{"formula": "Sr2GaTaO6", "sg": "I4/m", "xc": "r²SCANh", "theoretical electronic band gap [eV]": 5.5}
{"formula": "Ba2W2N5", "sg": "C2/m", "xc": "r²SCAN+rVV10", "B0 [GPa]": 109}